## T-phase (P42/nmc) HfO2 (101) film with 6 layers of metal ions and vacuum on both sides, indexed on a 3.6 × 3.6 × 5.2 Å cell, bare, doped with 1 La for Hf and 1 interstitial H per 45 Å² cell, dopants in the middle layers
r2SCAN on r2SCAN+rVV10 geometries results
remark: not checked against measurements; the doped film is only metastable
E_sol (from H2O and hexagonal La2O3, releasing m-HfO2): 0.623 eV per La
unsigned change in vacuum-level step relative to the undoped film: 0.21 eV